At the HSE06 hybrid DFT level, Ca2RhNiZn (space group Imm2) (at 9 GPa) (remark: without LO-TO splitting) shows a highest zone-center phonon of 255 cm-1.
At the r²SCAN+D3(BJ) level, Cs2TeO3 (space group P321) shows a formation energy of -1.65 eV/atom.
According to HSEsol, hexagonal Al1 N2 Ti4 Zn1 (space group P-6m2) has a volume of 12.6 Å³/atom.
According to SG4, trigonal Au1 Ba2 Zn1 (space group P3m1) (remark: doubtful: it includes the strain energy of another functional's geometry) has a formation energy of -0.23 eV/atom.
At the r²SCAN+rVV10 level, monoclinic S5 Se1 W2 Zr1 (space group Cm) (at a pressure of 4.5 GPa) shows a lattice constant a of 12.91 Å, a lattice constant b of 3.296 Å, a lattice constant c of 8.253 Å, a density of 6.929 g/cm³, a mean distance to the nearest neighbour of 2.439 Å and a shortest distance from Zr to its first shell of neighbours of 2.447 Å.
According to DFT (PBEsol), Pd2NiSn (space group Fm-3m) has a lowest optical phonon at the zone centre (negative if imaginary) of 133.5 cm⁻¹.
According to DFT (PBEsol), trigonal Ag1 Al3 Cu2 (space group P-3m1) has a volume of 14.0 Å³/atom.
At the SOGGA11 level, orthorhombic B2 Cr1 Re1 (space group Amm2) shows a volume of 9.6 Å³/atom.
According to TM, Zr2VAl3 (space group R-3m) (+2.4% uniaxial strain along [0001]) has a magnetic moment of 0.14 μB/atom.
According to PET-OMAD-S (machine-learned potential), hexagonal Nb1 Se1 (space group P-6m2) has a volume of 17.2 Å³/atom.
At the r2SCAN meta-GGA level, monoclinic Ga1 Ge3 In2 La3 Y3 (space group C2) shows a density of 6.143 g/cm³, a mean distance to the nearest neighbour of 2.914 Å, a lattice constant a of 9.526 Å, a lattice constant b of 11.38 Å, a lattice constant c of 6.181 Å and a β of the conventional cell of 104.4 °.
At the GFN1-xTB (tight binding) level, tetragonal Al4 As2 P1 Sb1 (space group I-42m) shows a shear modulus (Hill average) of 28.84 GPa, a Young's modulus (Hill average) of 76.10 GPa, an elastic constant C11 of 94.33 GPa, an elastic constant C12 of 57.66 GPa, an elastic constant C13 of 58.77 GPa and an elastic constant C33 of 93.25 GPa.